First-principles data

tetragonal Y₂Pt₉Sb in P4/mmm, zirconium-for-yttrium substitution, 1 in 4 | AM05 (remark: doubtful: it includes the strain energy of another functional's geometry) | substitution energy: -0.39 eV